the study of doping limits (r2SCAN+rVV10, against HSE06's band edges) gives CuMg2GaS4 [#31] an EF − EV at the p-type doping limit of 0.73 eV, an n-type Fermi-level pinning position below the conduction band edge of 0.96 eV and a lower of the n-type and p-type doping limits of 0.73 eV.

the study of doping limits (r2SCAN, against HSE06's band edges) gives calcium metaniobate [#62] an EF − EV at the p-type doping limit of 2.08 eV and an n-type Fermi-level pinning position below the conduction band edge of -0.03 eV.

the study of doping limits (r2SCAN+rVV10, against HSE06's band edges) predicts that zinc-blende GaSb [F-43m] has an EF − EV at the p-type doping limit of -0.85 eV, an n-type Fermi-level pinning position below the conduction band edge of -0.12 eV and a lower of the n-type and p-type doping limits of -0.85 eV.

the study of doping limits (r2SCAN+rVV10, against HSE06's band edges) gives InSbSe [#12] an EF − EV at the p-type doping limit of -0.05 eV.

the study of doping limits (r2SCAN, against HSE06's band edges) predicts that MgZrN2 [R-3m] has an EF − EV at the p-type doping limit of 1.39 eV, an n-type Fermi-level pinning position below the conduction band edge of -0.19 eV and a higher of the two doping limits, each measured into the gap from its band edge of 1.39 eV.

the study of doping limits (r2SCAN, against HSE06's band edges) gives Ag2GaAlO4 [#10] an EF − EV at the p-type doping limit of -0.61 eV and an n-type Fermi-level pinning position below the conduction band edge of 0.24 eV.

the study of doping limits (r2SCAN, against HSE06's band edges) gives Ca2BiO2(AsO4) [#36] an EF − EV at the p-type doping limit of 0.75 eV and an n-type Fermi-level pinning position below the conduction band edge of 1.12 eV.

the study of doping limits (r2SCAN, against HSE06's band edges) predicts that CaTi2SnO6 [#26] has an EF − EV at the p-type doping limit of 0.63 eV and an n-type Fermi-level pinning position below the conduction band edge of 1.08 eV.

the study of doping limits (r2SCAN+rVV10, against HSE06's band edges) gives Cd3BeS4 [#215] an EF − EV at the p-type doping limit of 0.11 eV.

the study of doping limits (r2SCAN, against HSE06's band edges) gives K2CdGeTe4 [I-42m] an EF − EV at the p-type doping limit of 0.25 eV and an n-type Fermi-level pinning position below the conduction band edge of -0.09 eV.

the study of doping limits (r2SCAN, against HSE06's band edges) predicts that Zn3BeS4 [#121] has an EF − EV at the p-type doping limit of -0.21 eV and an n-type Fermi-level pinning position below the conduction band edge of 0.71 eV.

the study of doping limits (r2SCAN+rVV10, against HSE06's band edges) predicts that ordered Mg0.5Cd0.5Te [#160] has an EF − EV at the p-type doping limit of 0.07 eV, an n-type Fermi-level pinning position below the conduction band edge of -0.03 eV and a lower of the n-type and p-type doping limits of -0.03 eV.

the study of doping limits (r2SCAN+rVV10, against HSE06's band edges) predicts that Ba2La2Se5 [#63] has an EF − EV at the p-type doping limit of 1.11 eV, an n-type Fermi-level pinning position below the conduction band edge of -0.64 eV and a higher of the two doping limits, each measured into the gap from its band edge of 1.11 eV.

the study of doping limits (r2SCAN, against HSE06's band edges) gives ordered InSb0.5P0.5 [#115] an EF − EV at the p-type doping limit of -0.56 eV and an n-type Fermi-level pinning position below the conduction band edge of -0.99 eV.

the study of doping limits (r2SCAN+rVV10, against HSE06's band edges) predicts that Mg2CdTeSe2 [#9] has an EF − EV at the p-type doping limit of 0.02 eV, an n-type Fermi-level pinning position below the conduction band edge of -0.13 eV and a higher of the two doping limits, each measured into the gap from its band edge of 0.02 eV.

the study of doping limits (r2SCAN+rVV10, against HSE06's band edges) predicts that CdInSbTe [#160] has an EF − EV at the p-type doping limit of 0.08 eV, an n-type Fermi-level pinning position below the conduction band edge of -0.14 eV and a lower of the n-type and p-type doping limits of -0.14 eV.